rocksaline MgMoN$_2$, +3% (0001) biaxial strain by DFT (LDA) (remark: doubtful: the gap is so narrow that the bands may be inverted) -> hole mass (harmonic mean over directions) 0.377 m_e